CsTe2Se6 in R-3m / DFT-r2SCAN / lattice parameter a 9.587 Å / c lattice constant 24.29 Å / volumetric mass density 4.441 g cm⁻³ / ⟨d_NN⟩ 2.728 Å
MgZn5O6 in P3m1, +1.5% uniaxial strain along [1-100] / DFT-PBEsol / lattice parameter a 3.278 Å / c lattice constant 15.52 Å / volumetric mass density 5.198 g cm⁻³ / ⟨d_NN⟩ 1.976 Å / minimum distance from Mg to its nearest neighbors 1.964 Å / maximum first-shell bond length around magnesium 1.986 Å
PbSnO2 in R3m / DFT-PBE / lattice parameter a 3.820 Å / c lattice constant 18.19 Å / volumetric mass density 7.754 g cm⁻³ / ⟨d_NN⟩ 2.235 Å
CdGeAs2 in P3m1, at 2 GPa / DFT (LDA) / lattice parameter a 4.049 Å / c lattice constant 6.748 Å / volumetric mass density 5.803 g cm⁻³ / ⟨d_NN⟩ 2.431 Å / ⟨d_NN⟩ (Ge site, 4-fold coordination) 2.479 Å [experiment: CdGeAs2 (chalcopyrite, I-42d) at ambient pressure: density 5.6 g/cm³ (298 K, crystalline)]